Q: What does r²SCAN+rVV10 give for CsCuUS4 [P21/m, #11]?
A: The local magnetic moment on Cu is -0.05 Bohr magnetons and the local magnetic moment on U is 1.34 Bohr magnetons.

Task: estimate the r²SCAN+U result for Na3Pu2F8 [Cmmm, #65].
Answer: local magnetic moment on Pu 4.82 Bohr magnetons